Formula & System & Functional & Remark & Transition level above valence band of amorphous InGaZnO4 (+1/0) [eV] \\
\hline
missing O atom near the interface of amorphous SiO2 with amorphous InGaZnO4 & 0.1 Å into the amorphous SiO2 from interface 2 & TASK & one site in one model; a metastable level in HSE06; the same calculation in HSE06 missed its lab check & 0.21 \\